Simulation summary

gas-phase ligand exchange Ni(Me-amd)2 + AlH3 → NiH(Me-amd) + AlH2(Me-amd), Me-amd: N,N'-dimethylacetamidinate; PW6B95-D3(BJ)//ωB97X-D3(BJ) (remark: not checked against measurements; spin-contaminated); TS enthalpy at 298 K relative to separated reactants (singlet pathway, step 1 of 2) -141.7 kJ/mol
B_C–H complex near the SiO$_{2}$/4H-SiC(11$\bar{2}$0) interface, interface 1, 2.2 Å inside the 4H-SiC; r²SCAN (remark: one site in one model; not checked against measurements); passivation reaction energy E$_{r}$ w.r.t. H$_{2}$ molecules, with the Fermi energy at the centre of the 4H-SiC band gap (negative values exothermic) -0.24 eV